First-principles data

r2SCAN+U predicts that SrFeP$_{2}$O$_{7}$ (P2$_{1}$/c, #14) (absolute temperature 300 K) has a phononic part of the thermal conductivity for heat flow along the crystallographic a axis of 2.5 W/m·K, a lattice thermal conductivity along the b axis of 2.3 W/m·K and a κ$_{L}$ along c of 1.8 W/m·K. r2SCAN gives Rb$_{7}$NaSi$_{8}$ (Pa-3, #205) (absolute temperature 300 K) a phonon thermal conductivity of 0.29 W/m·K, a lattice thermal conductivity κ$_{pure}$ of isotopically pure material of 0.29 W/m·K, a lattice thermal conductivity κ$_{L}$ for 100 nm grains of 0.27 W/m·K, a lattice thermal diffusivity α$_{L}$ of 0.27 mm²/s, a volumetric heat capacity at constant volume of 1.10 MJ/(m³ K) and an anharmonic phonon linewidth as a percentage of phonon frequency (weighted by heat capacity) of 5.5.